rutile HfO2 in P42/mnm, temperature: 300, grain: 20; r2SCAN meta-GGA; lattice thermal conductivity along c at 300 K by the Boltzmann equation in r2SCAN: 34.47 W/(m K) [observed: HfO2 (monoclinic, P21/c): thermal conductivity = 1.14 W/(m K)]
Li2BaTb3ScTe6 in R3m; r2SCAN meta-GGA; width of the hyperbolic range of photon energy: 0.14 eV; chroma C*: 20; lightness L*: 40; redness a*: 14; yellowness b*: -14; least plasma energy over polarisations: 0.37 eV
PtBa4 in #166; r2SCAN+rVV10; shear modulus: 5 GPa; Young's modulus: 14 GPa
W2TiTl2Se6 in #189; r2SCAN+rVV10; density: 8.50 g/cm³; energy above competing phases: 72 meV/atom; cohesive energy: 4.54 eV/atom
InNaSb3As in #62, temperature: 300, bands: hse06, carriers: electrons, doping: 19; r2SCAN's bands fitted to HSE06's (with spin-orbit coupling); band gap of the bands used, in HSE06 with spin-orbit coupling: 0.67 eV
In2TeSe4 in #87; r2SCAN+rVV10; lattice thermal conductivity in its best direction at 300 K by the Boltzmann equation in r2SCAN: 3.94 W/(m K)
AlGaFe14 in #65; r2SCAN meta-GGA; formation energy: -0.06 eV per atom
CuCeS2 in #14; Boltzmann equation in r2SCAN (remark: without scattering by spins); ratio of the lattice thermal conductivity in r2SCAN at 300 K in the best direction to that in the worst: 1; lattice thermal conductivity in r2SCAN at 300 K in the worst direction: 1.08 W/(m K); mean lattice thermal conductivity at 300 K by the Boltzmann equation in r2SCAN: 1.10 W/(m K)
AlCaSiH in #156; HSE06 hybrid DFT; scattering efficiency of the strongest Raman line above 50 cm⁻¹ in HSE06: 1815.2 10⁻⁹ per cm and steradian; scattering efficiency of all the Raman lines above 50 cm⁻¹, longitudinal ones aside, in HSE06: 4919.2 10⁻⁹ per cm and steradian; share of the strongest Raman line in the spectrum's area, in HSE06: 37 %; highest vibration at Γ, without the longitudinal shift, in HSE06: 1286 cm⁻¹
HgBa2Ge in #225; r2SCAN meta-GGA; bulk modulus: 31 GPa
Al3MgSiN5 in #4; r2SCAN+rVV10; volume: 10.4 Å³ per atom
ZnSnP2 in P-4m2; HSE06 with spin-orbit coupling where it matters, at 300 K; density-of-states mass of the electrons in HSE06: 0.31 mₑ
ScInSnSe4 in R3m; vdW-DF3-opt2; formation energy: -0.89 eV per atom
AlInAg2Se4 in #82, carriers: electrons; PBEsol, with the gap widened to HSE06's; electronic permittivity with the gap widened to HSE06's: 6.7; static permittivity with the gap widened to HSE06's: 9.7
Tl2SeO3 (thallium selenite) in #147; HSE06 hybrid DFT; theoretical band gap: 3.11 eV
Pt2LaKO6 in #31; r2SCAN meta-GGA; volume: 12.7 Å³ per atom